{"compound": "a-Si3N4 with 4.3 NH2/nm² and 4.3 NH/nm²", "system": "reaction N-[C4H8O]* + Hf(NEtMe)4 → N-Hf(NEtMe)3* + [C4H8O]NEtMe* (Hf(NEtMe)4 = tetrakis(ethylmethylamido)hafnium) at a full inhibitor layer of butanal (bound by butanal → C4H8O*; 0.9 per nm²), 1.16 nm² cell, gas at 10 Pa", "method": "transition-state theory on optB88-vdW//r2SCAN+rVV10", "remark": "not checked against measurements; an unconfirmed saddle; crowded by its periodic images; its edge-sharing tetrahedra may be unusually reactive; one patch of a glass that a learned potential made; the product can fall back, so it assumes a further step that takes 1 s; the slab has a lower form; with estimated vibrations", "log10 of the site-normalized net reaction rate in s⁻¹ at 150 °C, with competing channels neglected": -19.1, "log10 of the site-normalized net reaction rate in s⁻¹ at 250 °C, with competing channels neglected": -14.7, "log10 of the site-normalized net reaction rate in s⁻¹ at 350 °C, with competing channels neglected": -14.7}
{"compound": "amorphous SiO2 with 4.1 OH per nm²", "system": "reaction [C4H9O3P]H* + Hf(NMe2)4 → [C4H9O3P]Hf(NMe2)3* + HNMe2 (Hf(NMe2)4 = tetrakis(dimethylamido)hafnium) at a full inhibitor layer of butylphosphonic acid (bound by BuPO3H2 + OH* → PC4H10O3* + H2O; 3.4 per nm²), 1.45 nm² cell, gas at 10 Pa", "method": "transition-state theory on ωB97M-V//r2SCAN+rVV10", "remark": "not checked against measurements; a chelated product may be lower; from a constrained structure, not a true saddle; one patch of a glass that a learned potential made; the slab has a lower form; the top may be a constrained point on the way into the layer; with estimated vibrations", "log10 of the site-normalized net reaction rate in s⁻¹ at 150 °C, with competing channels neglected": 2.1, "log10 of the site-normalized net reaction rate in s⁻¹ at 250 °C, with competing channels neglected": 0.7, "log10 of the site-normalized net reaction rate in s⁻¹ at 350 °C, with competing channels neglected": -0.2}
{"compound": "amorphous TiO2 with 4.1 OH per nm²", "system": "reaction O-H* + Ru(tmm)(CO)3 → O-Ru(CO)3(tmm·H)* (Ru(tmm)(CO)3 = tricarbonyl(trimethylenemethane)ruthenium) at a full inhibitor layer of (dimethylamino)trimethylsilane (bound by SiMe3(NMe2) + H* → SiC3H9* + C2H7N; 3.4 per nm²), less one molecule per cell,, 1.46 nm² cell, gas at 10 Pa", "method": "transition-state theory on ωB97M-V//r2SCAN+rVV10", "remark": "not checked against measurements; one patch of a glass that a learned potential made; the product can fall back, so it assumes a further step that takes 1 s; with estimated vibrations", "log10 of the site-normalized net reaction rate in s⁻¹ at 150 °C, with competing channels neglected": -5.4, "log10 of the site-normalized net reaction rate in s⁻¹ at 250 °C, with competing channels neglected": -5.9, "log10 of the site-normalized net reaction rate in s⁻¹ at 350 °C, with competing channels neglected": -7.1}
{"compound": "pristine Cu(111)", "system": "reaction Ru(EtCp)2 → Ru(EtCp)* + EtCp* (Ru(EtCp)2 = bis(ethylcyclopentadienyl)ruthenium) at a full inhibitor layer of acetic acid (bound by AcOH → C2H3O2* + ½ H2; 6.7 per nm²), less one molecule per cell,, 1.48 nm² cell, gas at 10 Pa", "method": "transition-state theory on optB88-vdW//r2SCAN+rVV10", "remark": "not checked against measurements; a product has no bond to the surface, and might desorb; an unconfirmed saddle; the inhibitors move aside, over an unknown barrier; the product can fall back, so it assumes a further step that takes 1 s; with estimated vibrations", "log10 of the site-normalized net reaction rate in s⁻¹ at 150 °C, with competing channels neglected": -31.7, "log10 of the site-normalized net reaction rate in s⁻¹ at 250 °C, with competing channels neglected": -27.0, "log10 of the site-normalized net reaction rate in s⁻¹ at 350 °C, with competing channels neglected": -24.7}